Formula, Symmetry, Functional, Cell volume per atom [A^3/atom]
GdAgTi2O6, Pmn21, r2SCAN, 11.4